rhombohedral ordered Mg0.4Hg0.2Zn0.4Se in R3m, no. 160 | PET-OMat-S (machine-learned potential) | bulk modulus 48 GPa
orthorhombic ordered Ta0.5Nb0.5Ru in Imma, no. 74 | PET-OMAD-S (machine-learned potential) | bulk modulus 246 GPa
LaAsS2 in Cm | PET-MAD-S 1.6+D3(BJ) (machine-learned potential) | bulk modulus 30 GPa
triclinic ordered Mg0.2Zn0.6Cd0.2Te in P1, no. 1 | PET-OMat-S (machine-learned potential) | bulk modulus 39 GPa